Calculated properties

rev-vdW-DF2 gives cleavage of hydrogen from surface-bound SiH<sub>2</sub>F, with SiHF and H both staying adsorbed, on CoSi<sub>2</sub>(111) terminated by silicon a d<sub>TS</sub>(Si-H), breaking bond of 2.13 Å, an abs(ν<sub>imag</sub>) at the TS, rigid slab of 125 cm⁻¹, a net atomic Bader charges summed over the adsorbate in the transition state of -0.34 e and a ΔZPE‡ (forward) of -0.05 eV. rev-vdW-DF2 predicts that the surface reaction SiHBr(ads) → SiBr(ads) + H(ads) on C49-TiSi<sub>2</sub>(021) with Si termination (lattice parameters a < c < b) has a d<sub>TS</sub>(Si-H), breaking bond of 2.16 Å, an abs(ν<sub>imag</sub>) at the TS, rigid slab of 660 cm⁻¹, a net atomic Bader charges summed over the adsorbate in the transition state of -0.54 e and a ΔZPE‡ (forward) of -0.08 eV. rev-vdW-DF2 predicts that the reaction SiH4* → SiH3* + H* on Mo(110) precovered with 2.9 (CH3)3CN per nm² (1.75 nm² cell) has a d<sub>TS</sub>(Si-H), breaking bond of 1.98 Å, an abs(ν<sub>imag</sub>) at the TS, rigid slab of 357 cm⁻¹, a net atomic Bader charges summed over the adsorbate in the transition state of -0.78 e and a ΔZPE‡ (forward) of -0.05 eV. rev-vdW-DF2 gives the reaction SiH2CH3* → SiHCH3* + H* on Si-terminated MnP-type RhSi(011) (axes b < a < c) a d<sub>TS</sub>(Si-H), breaking bond of 1.93 Å, an abs(ν<sub>imag</sub>) at the TS, rigid slab of 155 cm⁻¹, a net atomic Bader charges summed over the adsorbate in the transition state of -0.03 e and a ΔZPE‡ (forward) of -0.04 eV. rev-vdW-DF2 gives SiH<sub>2</sub>Cl* -> SiHCl* + H* on PtSi(011) with Si termination, in the b < a < c setting a d<sub>TS</sub>(Si-H), breaking bond of 2.02 Å, an abs(ν<sub>imag</sub>) at the TS, rigid slab of 29 cm⁻¹, a net atomic Bader charges summed over the adsorbate in the transition state of -0.10 e and a ΔZPE‡ (forward) of -0.05 eV. rev-vdW-DF2 gives the elementary step SiH<sub>3</sub>N(C(CH<sub>3</sub>)(NCH(CH<sub>3</sub>)<sub>2</sub>))(CH(CH<sub>3</sub>)<sub>2</sub>)* → SiH<sub>2</sub>N(C(CH<sub>3</sub>)(NCH(CH<sub>3</sub>)<sub>2</sub>))(CH(CH<sub>3</sub>)<sub>2</sub>)* + H* over NiSi<sub>2</sub>(111) with Si termination a d<sub>TS</sub>(Si-H), breaking bond of 1.82 Å, an abs(ν<sub>imag</sub>) at the TS, rigid slab of 261 cm⁻¹, a net atomic Bader charges summed over the adsorbate in the transition state of -1.40 e and a ΔZPE‡ (forward) of -0.05 eV. rev-vdW-DF2 gives the reaction SiH3CH3* → SiH2CH3* + H* on Ni/Si-terminated NiSi(111) a d<sub>TS</sub>(Si-H), breaking bond of 1.78 Å, an abs(ν<sub>imag</sub>) at the TS, rigid slab of 32 cm⁻¹, a net atomic Bader charges summed over the adsorbate in the transition state of 0.03 e and a ΔZPE‡ (forward) of -0.01 eV. rev-vdW-DF2 predicts that the elementary step SiHOC(CF<sub>3</sub>)(CHC(CF<sub>3</sub>)(O))* → SiOC(CF<sub>3</sub>)(CHC(CF<sub>3</sub>)(O))* + H* over the Ir(111) slab has a d<sub>TS</sub>(Si-H), breaking bond of 1.58 Å, an abs(ν<sub>imag</sub>) at the TS, rigid slab of 475 cm⁻¹, a net atomic Bader charges summed over the adsorbate in the transition state of 0.29 e and a ΔZPE‡ (forward) of -0.04 eV.